1. calcium rhodium phosphide CaRh₂P₂ (I4/mmm), Au at the Rh position, substituted fraction x = 1/10: PET-MAD-S 1.6 (machine-learned potential) substitutional energy 1.82 eV
2. Ge1 Sb3 Zr5 (P6₃/mcm), Ga at the Ge position, substituted fraction x = 1/4: GGA-PBEsol substitutional energy 0.21 eV
3. K6CuSi2O8 (P-1), F substituting for O (site 4 of 4), 1 in 16: r²SCAN substitutional energy -0.60 eV
4. At1 Bi1 (C2/m), Se at the Bi position (3-fold site), substituted fraction x = 1/12: SG4 (remark: doubtful: it includes the strain energy of another functional's geometry) substitutional energy -0.13 eV
5. AlB2-type niobium diboride, Au at the Nb position, substituted fraction x = 1/8: r²SCAN (remark: doubtful: two programs disagree under PBEsol) substitutional energy 5.70 eV
6. powellite (calcium molybdenum oxide), Se at the O position, substituted fraction x = 1/16: LDA (remark: doubtful: it includes the strain energy of another functional's geometry) substitutional energy 5.09 eV
7. silver tetracyanoborate (P-43m), Pt at the B position, substituted fraction x = 1/4: WC (remark: doubtful: it includes the strain energy of another functional's geometry) substitutional energy 2.76 eV
8. barium iridium germanide BaIrGe₃ (I4mm), Ga at the Ge position (4-fold site), substituted fraction x = 1/15: GGA-PBEsol substitutional energy 0.25 eV
9. hafnium niobium titanium carbide Hf₂Nb₂TiC₅ (R3m), Ag at the Ti position, substituted fraction x = 1/4: PET-MAD-S 1.6 (machine-learned potential) substitutional energy 7.67 eV
10. strontium gallium germanide Sr₄Ga₃Ge (Pmm2), La at the Sr position (next to 5 Ga and 2 Ge), substituted fraction x = 1/16: r²SCAN substitutional energy -0.32 eV
11. barium palladium phosphide BaPd₂P₄ (I4/mmm), S at the P position, substituted fraction x = 1/16: HSE substitutional energy 0.53 eV
12. barium iridium oxide Ba₂IrO₄ (I4/mmm), Sn at the Ir position, substituted fraction x = 1/5: r2SCAN+SOC substitutional energy -3.24 eV